Crystal & Symmetry & System & Theory & Result \\
\hline
Ir4SeO7 & P1 & far configuration & PBEsol & density of states within about 0.4 eV of the Fermi level 0.501 states/eV per atom; interaction energy of the pair (negative for attraction) -0.831 eV \\
MgY2N & P63/mmc & Ni substituting for Mg, 1 in 8 & r2SCAN & density of states within about 0.4 eV of the Fermi level 0.782 states/eV per atom \\
ScGaAl2N4 & Cmmm & Ge substituting for Ga, 1 in 4 & r2SCAN & lattice constant a 5.993 Å; lattice constant b 8.408 Å; lattice constant c 2.982 Å; mean distance from the doped site to its 6 nearest neighbours 2.011 Å; change in volume per atom -0.263 % \\
MgZrSe2 & P63/mmc & - & r2SCAN & computed band gap 0.51 eV \\